Computed values

Within MGGAC, a freestanding sheet of rhombohedral CdAt2 (R-3m) (1 layer) is found to have a mean electron effective mass of 0.43 m_e.